DFT results

compound	symmetry	case	method	remark	result
HfZrO4	Pc, #7	interstitial nitrogen, polar orthorhombic phase, Hf and Zr in alternate (001) planes, charge +1, atom: O with 1 N at 1.41 Å, 2 Zr at 2.13 to 2.26 Å and 1 Hf at 2.62 Å, 1.4 Å from the defect	HSE06 ΔSCF on r²SCAN geometries	such values missed their lab check	core-level O 1s binding-energy shift (relative to the same site in the perfect crystal) 2.39 eV; core-level O 1s binding-energy shift (relative to the mean over O's sites in the perfect crystal) 2.15 eV
MgAl2O4 spinel	Fd-3m	Ba on Mg's site	HSE06	a charge may not be stable; the carriers may be the host's own; the host's gap may be too narrow	transition level above valence band (+2/+1) 0.77 eV; transition level below conduction band (+2/+1) 6.42 eV
Σ5 (310)[001] symmetric tilt grain boundary in rock-salt TaC	-	-	r2SCAN	not checked against measurements	work of separation 2.44 J/m²
monoclinic HfO2	P2_1/c, #14	fluorine-hydrogen pair (F_O–H_i), O site surrounded by 3 Hf atoms averaging 2.08 Å away, m_tot(q = +2) = 0 μB, m_tot(q = +1) = 1 μB	r2SCAN	one charge is never the lowest (negative U); the pair isn't bound at some charges; the host also self-traps holes; such values missed their lab check	emission width at 0 K (hole capture at charge +1) 0.53 eV